Task: estimate the hybrid DFT (HSE06) result for the (11-1) surface of MoSi2O6 (space group C2/c) (ending in O over Si, from the bulk band edges).
Answer: EA 5.72 eV

Task: estimate the hybrid DFT (HSE06) result for the (S_{As} + Si_{As}) complex in cubic GaAs (remark: shallow levels aren't counted).
Answer: most favorable charge state for all E_F from VBM to CBM 0 e

Task: estimate the DFT (r2SCAN) result for Mo4Na3K5O16 (space group P1).
Answer: calculated minimum direct energy gap 4.85 eV

Q: What does r2SCAN+U give for a random substitutional alloy of Sr2V0.5Mn0.5O4 (space group I4/mmm)?
A: The formation energy per atom is -2.88 eV per atom.

Task: estimate the DFT (r2SCAN) result for a (10-10)-oriented surface of Au2Th (space group P6/mmm) (Th termination above Au and, on the other side, Au termination above Au).
Answer: γ_avg 1.55 J/m^2 and mean tensile surface stress averaged over in-plane directions 0.0 N/m

Q: What does DFT (r2SCAN) give for a (0001)-oriented surface of Sn3Sc5 (space group P63/mcm) (half a layer of Sc termination above Sc3Sn3)?
A: The surface energy γ is 1.16 J/m^2.

Q: What does r2SCAN+rVV10 give for Au2AgPS4 (space group I222)?
A: The energy per unit area required to peel a layer from the bulk is 23.9 meV/Å², the E_exf per atom is 114 meV per atom and the monolayer ionization potential is 5.77 eV.

Q: What does hybrid DFT (HSE06) give for a vanadium-on-magnesium antisite in V2Mg3O8 (space group R-3m) (remark: further charges may be stable)?
A: The transition level ε(2+/3+) measured from the VBM is 0.05 eV, the transition level ε(2+/3+) measured down from the CBM is 4.93 eV, the transition level ε(+/2+) measured from the VBM is 1.60 eV, the transition level ε(+/2+) measured down from the CBM is 3.38 eV, the transition level ε(0/+) measured from the VBM is 3.46 eV and the donor ionization energy (0/+) is 1.51 eV.

Q: What does hybrid DFT (HSE06) give for the (F_{O} + O_{N}) complex in sinoite (Si2N2O) (remark: shallow levels aren't counted)?
A: The highest thermodynamically stable charge state is 2 e and the lowest stable charge state is -2 e.

Q: What does hybrid DFT (HSE06) give for C on Al's site next to C on O's site in α-Al2O3 (space group R-3c) (remark: a level of C_Al–C_O may be missing)?
A: The E_b (positive = bound) for Fermi energy at mid-gap is 4.70 eV and the E_b (positive = bound) for neutral defects is 5.16 eV.

Q: What does hybrid DFT (HSE06) give for a random substitutional alloy of Al0.511In0.489Sb (space group F-43m)?
A: The calculated electronic band gap E_g with SOC included is 1.10 eV and the calculated band-gap bowing is 0.20 eV.

Q: What does DFT (r2SCAN) give for a (100)-oriented surface of InMn3C (space group Pm-3m) (Mn2C termination above MnIn)?
A: The work function is 4.08 eV.